Calculated properties

* methylated amorphous SiO<sub>2</sub> with 2.8 Si-CH<sub>3</sub>/nm² and 1.4 OH/nm² (model of SiOCH), reaction O-H* + Ru(dmbd)(CO)3 → O-Ru(CO)3(dmbd·H)* (Ru(dmbd)(CO)3 = tricarbonyl(2,3-dimethylbutadiene)ruthenium) at a full inhibitor layer of bis(dimethylamino)dimethylsilane (bound by SiMe2(NMe2)2 + H* → SiC4H12N* + C2H7N; 0.7 per nm²), A = 1.45 nm², P = 10 Pa: transition-state theory on optB88-vdW//r2SCAN+rVV10 (remark: not checked against measurements; one patch of a glass that a learned potential made; the product can fall back, so it assumes a further step that takes 1 s; the slab may have a lower form; with estimated vibrations) log10 of the net rate per site in s⁻¹, ignoring competing reactions (150 °C) -35.9, log10 of the net rate per site in s⁻¹, ignoring competing reactions (250 °C) -32.0, log10 of the net rate per site in s⁻¹, ignoring competing reactions (350 °C) -29.3